Calculated properties

amorphous multicomponent oxide with In, Ga and Zn cations in a mole ratio of 1:3:2, O atom (bonded to 1 In, 1 Ga and 2 Zn; 2.54 Å from the defect) at an O vacancy holding one H (charge -1; as H on metal; the missing O was bonded to 1 Ga and 3 Zn; nearest metals Ga at 1.6 Å, Zn at 1.6 Å, Ga at 2.0 Å, Ga at 3.2 Å and Ga at 3.3 Å) by DFT-r2SCAN (remark: not checked against measurements; a learned potential made the glass; it may ionize in a larger cell; metals trap two of the electrons, and in HSE06 such forms are almost never as stable as charge +1; without the cell's charged background, about 0.2 eV higher per unit of positive charge; with the core hole its sign may differ) -> initial-state ΔBE(O 1s) vs. the O mean in the defect-free film -0.03 eV, O 1s binding energy shift in the initial-state approximation, relative to the same atom without the defect 0.11 eV
amorphous oxide of In and Zn in the atomic ratio 1:2, O atom (bonded to 2 In and 1 Zn; 3.94 Å from the defect) at an O vacancy (charge +2; the missing O was bonded to 4 In; nearest metals In at 2.1 Å, In at 2.2 Å, In at 2.4 Å, In at 2.8 Å and Zn at 3.0 Å) by DFT-r2SCAN (remark: not checked against measurements; a learned potential made the glass; includes a lasting rearrangement of the glass; without the cell's charged background, about 0.2 eV higher per unit of positive charge; with the core hole its sign may differ) -> initial-state ΔBE(O 1s) vs. the O mean in the defect-free film -0.23 eV, O 1s binding energy shift in the initial-state approximation, relative to the same atom without the defect 0.39 eV
amorphous In-Ga-Zn oxide (In:Ga:Zn = 5:1:3), O atom (bonded to 3 In and 1 Zn; 2.83 Å from the defect) at an O vacancy holding one H (charge +1; as H on metal; the missing O was bonded to 2 In, 1 Ga and 1 Zn; nearest metals In at 2.0 Å, In at 2.2 Å, Zn at 2.5 Å, Ga at 2.8 Å and Zn at 3.6 Å) by DFT-r2SCAN (remark: not checked against measurements; a learned potential made the glass; the structure isn't a minimum in HSE06; without the cell's charged background, about 0.2 eV higher per unit of positive charge; with the core hole its sign may differ) -> initial-state ΔBE(O 1s) vs. the O mean in the defect-free film 0.10 eV, O 1s binding energy shift in the initial-state approximation, relative to the same atom without the defect 0.11 eV
amorphous multicomponent oxide with In, Ga and Zn cations in a mole ratio of 1:1:2, O atom (bonded to 1 Ga and 2 Zn; 3.91 Å from the defect) at interstitial H (charge +1; as a hydroxyl; nearest metals In at 2.5 Å, In at 2.6 Å, Zn at 2.7 Å, In at 2.8 Å and Zn at 2.8 Å) by DFT-r2SCAN (remark: not checked against measurements; a learned potential made the glass; without the cell's charged background, about 0.2 eV higher per unit of positive charge; with the core hole its sign may differ) -> initial-state ΔBE(O 1s) vs. the O mean in the defect-free film -0.34 eV, O 1s binding energy shift in the initial-state approximation, relative to the same atom without the defect 0.01 eV
amorphous multicomponent oxide with In, Ga and Zn cations in a mole ratio of 3:1:2, O atom (bonded to 1 Ga and 3 Zn; to 1 Ga and 2 Zn without the defect; 3.97 Å from the defect) at an O vacancy (charge 0; the missing O was bonded to 1 In and 3 Zn; nearest metals In at 1.7 Å, Zn at 2.0 Å, Zn at 2.3 Å, Zn at 2.5 Å and Zn at 3.4 Å) by DFT-r2SCAN (remark: not checked against measurements; a learned potential made the glass; it may ionize in a larger cell; with the core hole its sign may differ) -> initial-state ΔBE(O 1s) vs. the O mean in the defect-free film 0.50 eV, O 1s binding energy shift in the initial-state approximation, relative to the same atom without the defect 0.38 eV
amorphous oxide of In and Ga in the atomic ratio 3:1, O atom (bonded to 4 In; 3.79 Å from the defect) at an O vacancy holding one H (charge +1; as H on metal; the missing O was bonded to 4 In; nearest metals In at 2.0 Å, In at 2.4 Å, In at 2.5 Å, In at 2.6 Å and In at 3.2 Å) by DFT-r2SCAN (remark: not checked against measurements; a learned potential made the glass; without the cell's charged background, about 0.2 eV higher per unit of positive charge; with the core hole its sign may differ) -> initial-state ΔBE(O 1s) vs. the O mean in the defect-free film -0.41 eV, O 1s binding energy shift in the initial-state approximation, relative to the same atom without the defect 0.06 eV
amorphous multicomponent oxide with In, Ga and Zn cations in a mole ratio of 1:2:1, O atom (bonded to 2 In and 2 Ga; 3.13 Å from the defect) at an O vacancy holding one H (charge -1; as H on metal; the missing O was bonded to 2 In and 1 Ga; nearest metals Ga at 1.6 Å, In at 1.9 Å, In at 2.3 Å, In at 3.2 Å and Zn at 3.3 Å) by DFT-r2SCAN (remark: not checked against measurements; a learned potential made the glass; metals trap two of the electrons, and in HSE06 such forms are almost never as stable as charge +1; without the cell's charged background, about 0.2 eV higher per unit of positive charge; with the core hole its sign may differ) -> initial-state ΔBE(O 1s) vs. the O mean in the defect-free film 0.60 eV, O 1s binding energy shift in the initial-state approximation, relative to the same atom without the defect -0.09 eV
amorphous InGaZnO4 (cooled at 270 K/ps), O atom (neighbours Ga at 1.79 Å (which has 4 O), Zn at 1.93 Å (4 O), Zn at 1.99 Å (4 O); 2.6 Å from the defect) at interstitial H (charge -1; as H on metal; nearest metals Ga at 1.6 Å, Ga at 2.0 Å, In at 2.6 Å, Zn at 3.5 Å and Zn at 3.5 Å) by DFT-r2SCAN (remark: not checked against measurements; a learned potential made the glass; usually not the lowest form at this charge; without the cell's charged background, about 0.2 eV higher per unit of positive charge; with the core hole its sign may differ) -> initial-state ΔBE(O 1s) vs. the O mean in the defect-free film -0.69 eV, O 1s binding energy shift in the initial-state approximation, relative to the same atom without the defect -1.12 eV
amorphous In2O3, O atom (neighbours In at 2.14 Å (which has 5 O), In at 2.16 Å (5 O), In at 2.18 Å (6 O), In at 2.24 Å (5 O)), defect-free, melt-quenched sample 1 by DFT-r2SCAN (remark: not checked against measurements; a learned potential made the glass) -> initial-state ΔBE(O 1s) vs. the O mean in the defect-free film 0.32 eV
amorphous Ga-Zn oxide (Ga:Zn = 2:1), O atom (bonded to 1 Ga and 2 Zn; 1.59 Å from the defect) at interstitial H (charge +1; as a hydroxyl; nearest metals Zn at 2.3 Å, Ga at 2.4 Å, Zn at 2.6 Å, Zn at 2.8 Å and Ga at 3.1 Å) by DFT-r2SCAN (remark: not checked against measurements; a learned potential made the glass; without the cell's charged background, about 0.2 eV higher per unit of positive charge; with the core hole its sign may differ) -> initial-state ΔBE(O 1s) vs. the O mean in the defect-free film 0.08 eV, O 1s binding energy shift in the initial-state approximation, relative to the same atom without the defect 0.59 eV
amorphous oxide of In and Zn in the atomic ratio 1:1, O atom (bonded to 2 In and 2 Zn; 2.54 Å from the defect) at an O vacancy holding one H (charge +1; as H on metal; the missing O was bonded to 4 In; nearest metals In at 2.1 Å, In at 2.2 Å, In at 2.2 Å, In at 2.4 Å and Zn at 3.5 Å) by DFT-r2SCAN (remark: not checked against measurements; a learned potential made the glass; without the cell's charged background, about 0.2 eV higher per unit of positive charge; with the core hole its sign may differ) -> initial-state ΔBE(O 1s) vs. the O mean in the defect-free film 0.38 eV, O 1s binding energy shift in the initial-state approximation, relative to the same atom without the defect 0.26 eV
amorphous In-Ga-Zn oxide (In:Ga:Zn = 1:1:4), O atom (bonded to 4 Zn; 3.64 Å from the defect) at an O vacancy holding one H (charge -1; as H on metal; the missing O was bonded to 1 Ga and 2 Zn; nearest metals Ga at 1.9 Å, Zn at 2.0 Å, Zn at 2.5 Å, Zn at 3.5 Å and Zn at 3.6 Å) by DFT-r2SCAN (remark: not checked against measurements; a learned potential made the glass; metals trap two of the electrons, and in HSE06 such forms are almost never as stable as charge +1; includes a lasting rearrangement of the glass; without the cell's charged background, about 0.2 eV higher per unit of positive charge; with the core hole its sign may differ) -> initial-state ΔBE(O 1s) vs. the O mean in the defect-free film -0.50 eV, O 1s binding energy shift in the initial-state approximation, relative to the same atom without the defect 0.09 eV
amorphous Ga2O3, O atom (bonded to 4 Ga; 3.08 Å from the defect) at an O vacancy holding two H (charge +2; as one H on metal and a hydroxyl; the missing O was bonded to 3 Ga; nearest metals Ga at 1.8 Å, Ga at 1.9 Å, Ga at 2.2 Å, Ga at 2.8 Å and Ga at 2.9 Å) by DFT-r2SCAN (remark: not checked against measurements; a learned potential made the glass; without the cell's charged background, about 0.2 eV higher per unit of positive charge; with the core hole its sign may differ) -> initial-state ΔBE(O 1s) vs. the O mean in the defect-free film 0.40 eV, O 1s binding energy shift in the initial-state approximation, relative to the same atom without the defect 0.11 eV
amorphous multicomponent oxide with In, Ga and Zn cations in a mole ratio of 2:1:3, O atom (bonded to 2 In and 2 Zn; to 2 In and 1 Zn without the defect; 3.80 Å from the defect) at an O vacancy (charge 0; the missing O was bonded to 2 In and 2 Zn; nearest metals Zn at 1.6 Å, In at 1.7 Å, In at 2.4 Å, Zn at 2.4 Å and Zn at 3.7 Å) by DFT-r2SCAN (remark: not checked against measurements; a learned potential made the glass; with the core hole its sign may differ) -> initial-state ΔBE(O 1s) vs. the O mean in the defect-free film -0.26 eV, O 1s binding energy shift in the initial-state approximation, relative to the same atom without the defect -0.09 eV
amorphous multicomponent oxide with In, Ga and Zn cations in a mole ratio of 4:1:1, O atom (neighbours Ga at 1.81 Å (which has 4 O), In at 2.13 Å (6 O), In at 2.18 Å (4 O); 2.62 Å from the defect) at an O vacancy holding one H (charge +1; as H on metal; the missing O was bonded to 3 In and 1 Ga; nearest metals In at 2.1 Å, Ga at 2.2 Å, In at 2.3 Å, In at 2.7 Å and Zn at 3.0 Å) by DFT-r2SCAN (remark: not checked against measurements; a learned potential made the glass; without the cell's charged background, about 0.2 eV higher per unit of positive charge; with the core hole its sign may differ) -> initial-state ΔBE(O 1s) vs. the O mean in the defect-free film -0.07 eV, O 1s binding energy shift in the initial-state approximation, relative to the same atom without the defect 0.40 eV
amorphous oxide of In and Ga in the atomic ratio 1:1, O atom (bonded to 3 Ga; to 2 In and 2 Ga without the defect; 1.57 Å from the defect) at an O vacancy (charge +2; the missing O was bonded to 1 In and 2 Ga; nearest metals In at 2.1 Å, Ga at 2.2 Å, Ga at 2.3 Å, Ga at 2.7 Å and Ga at 3.2 Å) by DFT-r2SCAN (remark: not checked against measurements; a learned potential made the glass; includes a lasting rearrangement of the glass; without the cell's charged background, about 0.2 eV higher per unit of positive charge; with the core hole its sign may differ) -> initial-state ΔBE(O 1s) vs. the O mean in the defect-free film 0.39 eV, O 1s binding energy shift in the initial-state approximation, relative to the same atom without the defect -0.36 eV
amorphous In-Ga-Zn oxide (In:Ga:Zn = 5:1:6), O atom (neighbours Zn at 2.01 Å (which has 5 O), In at 2.12 Å (6 O), In at 2.17 Å (6 O), In at 2.23 Å (5 O); 2.52 Å from the defect) at an O vacancy holding two H (charge 0; as two H on metals; the missing O was bonded to 1 In, 1 Ga and 1 Zn; nearest metals Zn at 1.9 Å, Ga at 1.9 Å, In at 2.3 Å, Zn at 3.4 Å and Zn at 3.5 Å) by DFT-r2SCAN (remark: not checked against measurements; a learned potential made the glass; with the core hole its sign may differ) -> initial-state ΔBE(O 1s) vs. the O mean in the defect-free film -0.29 eV, O 1s binding energy shift in the initial-state approximation, relative to the same atom without the defect -0.26 eV
amorphous multicomponent oxide with In, Ga and Zn cations in a mole ratio of 2:2:1, O atom (bonded to 1 In and 2 Ga; 2.80 Å from the defect) at interstitial H (charge -1; as H on metal; nearest metals Zn at 1.8 Å, In at 1.8 Å, Ga at 2.5 Å, Ga at 3.1 Å and In at 3.2 Å) by DFT-r2SCAN (remark: not checked against measurements; a learned potential made the glass; usually not the lowest form at this charge; without the cell's charged background, about 0.2 eV higher per unit of positive charge; with the core hole its sign may differ) -> initial-state ΔBE(O 1s) vs. the O mean in the defect-free film -0.15 eV, O 1s binding energy shift in the initial-state approximation, relative to the same atom without the defect -0.12 eV
amorphous multicomponent oxide with In, Ga and Zn cations in a mole ratio of 2:1:1, O atom (neighbours In at 2.17 Å (which has 6 O), In at 2.18 Å (5 O), In at 2.19 Å (5 O), In at 2.24 Å (6 O)), defect-free, melt-quenched sample 3 by DFT-r2SCAN (remark: not checked against measurements; a learned potential made the glass) -> initial-state ΔBE(O 1s) vs. the O mean in the defect-free film -0.40 eV
amorphous oxide of In and Zn in the atomic ratio 2:1, O atom (bonded to 3 In and 1 Zn; 2.93 Å from the defect) at an O vacancy (charge 0; the missing O was bonded to 3 In; nearest metals In at 1.4 Å, In at 2.1 Å, In at 2.4 Å, In at 3.3 Å and In at 3.3 Å) by DFT-r2SCAN (remark: not checked against measurements; a learned potential made the glass; with the core hole its sign may differ) -> initial-state ΔBE(O 1s) vs. the O mean in the defect-free film 0.63 eV, O 1s binding energy shift in the initial-state approximation, relative to the same atom without the defect -0.09 eV
amorphous oxide of Ga and Zn in the atomic ratio 1:2, O atom (bonded to 2 Ga and 2 Zn; 3.45 Å from the defect) at interstitial H (charge -1; as a hydroxyl; nearest metals Zn at 2.3 Å, Zn at 2.4 Å, Ga at 2.6 Å, Ga at 2.6 Å and Ga at 2.9 Å) by DFT-r2SCAN (remark: not checked against measurements; a learned potential made the glass; metals trap two of the electrons, and in HSE06 such forms are almost never as stable as charge +1; without the cell's charged background, about 0.2 eV higher per unit of positive charge; with the core hole its sign may differ) -> initial-state ΔBE(O 1s) vs. the O mean in the defect-free film -0.01 eV, O 1s binding energy shift in the initial-state approximation, relative to the same atom without the defect -0.22 eV
amorphous multicomponent oxide with In, Ga and Zn cations in a mole ratio of 3:1:1, O atom (neighbours Ga at 1.89 Å (which has 4 O), Zn at 1.91 Å (5 O), In at 2.11 Å (5 O), In at 2.29 Å (5 O)), defect-free, melt-quenched sample 4 by DFT-r2SCAN (remark: not checked against measurements; a learned potential made the glass) -> initial-state ΔBE(O 1s) vs. the O mean in the defect-free film 0.40 eV
amorphous In-Ga-Zn oxide (In:Ga:Zn = 2:1:2), O atom (bonded to 1 In, 2 Ga and 1 Zn; 3.74 Å from the defect) at an O vacancy (charge +2; the missing O was bonded to 2 In, 1 Ga and 1 Zn; nearest metals Ga at 2.1 Å, Zn at 2.4 Å, In at 2.4 Å, In at 2.6 Å and Ga at 3.2 Å) by DFT-r2SCAN (remark: not checked against measurements; a learned potential made the glass; without the cell's charged background, about 0.2 eV higher per unit of positive charge; with the core hole its sign may differ) -> initial-state ΔBE(O 1s) vs. the O mean in the defect-free film 0.57 eV, O 1s binding energy shift in the initial-state approximation, relative to the same atom without the defect 0.38 eV
amorphous multicomponent oxide with In, Ga and Zn cations in a mole ratio of 4:2:3, O atom (bonded to 2 In and 2 Zn; 3.70 Å from the defect) at interstitial H (charge -1; as H on metal; nearest metals In at 1.9 Å, In at 1.9 Å, Zn at 3.5 Å, Zn at 3.5 Å and In at 3.6 Å) by DFT-r2SCAN (remark: not checked against measurements; a learned potential made the glass; usually not the lowest form at this charge; includes a lasting rearrangement of the glass; without the cell's charged background, about 0.2 eV higher per unit of positive charge; with the core hole its sign may differ) -> initial-state ΔBE(O 1s) vs. the O mean in the defect-free film 0.11 eV, O 1s binding energy shift in the initial-state approximation, relative to the same atom without the defect -0.24 eV